PET-OMat-S (machine-learned potential) run on CuAu-ordered Ga2AsSb [No. 115] finished: arithmetic mean of the Voigt and Reuss shear moduli = 32.62 GPa, aggregate Young's modulus Y (VRH) = 80.76 GPa, elastic stiffness c11 = 99.69 GPa, elastic stiffness c12 = 18.61 GPa, elastic stiffness c13 = 36.19 GPa, elastic stiffness c33 = 80.89 GPa
PBEsol run on Sn3CO8 [C2] finished: arithmetic mean of the Voigt and Reuss shear moduli = 43.49 GPa, aggregate Young's modulus Y (VRH) = 115.8 GPa
PBEsol run on Mg2Zn2S3Se [No. 156] finished: arithmetic mean of the Voigt and Reuss shear moduli = 22.13 GPa, aggregate Young's modulus Y (VRH) = 59.46 GPa, elastic stiffness c11 = 94.38 GPa, elastic stiffness c12 = 49.49 GPa, elastic stiffness c13 = 42.54 GPa
LDA run on SnSi5 [No. 119] finished: arithmetic mean of the Voigt and Reuss shear moduli = 56.22 GPa, aggregate Young's modulus Y (VRH) = 138.2 GPa, elastic stiffness c11 = 168.6 GPa, elastic stiffness c12 = 30.91 GPa, elastic stiffness c13 = 56.46 GPa
MACE-MPA-0 (machine-learned potential) run on Ba3ZrNb2O9 [P4/mmm] finished: arithmetic mean of the Voigt and Reuss shear moduli = 75.64 GPa, aggregate Young's modulus Y (VRH) = 195.0 GPa, elastic stiffness c11 = 287.8 GPa, elastic stiffness c12 = 88.48 GPa, elastic stiffness c13 = 87.98 GPa, elastic stiffness c33 = 282.4 GPa
PET-OMat-S (machine-learned potential) run on Fe6Al2SnSi3 [No. 156] finished: arithmetic mean of the Voigt and Reuss shear moduli = 88.96 GPa, aggregate Young's modulus Y (VRH) = 224.9 GPa, elastic stiffness c11 = 319.2 GPa, elastic stiffness c12 = 118.8 GPa, elastic stiffness c13 = 68.20 GPa, elastic stiffness c33 = 290.2 GPa
r²SCAN+D3(BJ) run on α-BeCl2 [Ibam] finished: arithmetic mean of the Voigt and Reuss shear moduli = 8.35 GPa, aggregate Young's modulus Y (VRH) = 20.84 GPa, Poisson's ratio (Hill) = 0.247
LDA run on AlIn2GaAs2Bi2 [No. 25] finished: arithmetic mean of the Voigt and Reuss shear moduli = 25.46 GPa, aggregate Young's modulus Y (VRH) = 65.68 GPa, Poisson's ratio (Hill) = 0.290, polycrystalline P-wave velocity = 3.665 km/s, isotropic aggregate V_S = 1.993 km/s, Debye temperature Θ_D from the average sound velocity = 215.6 K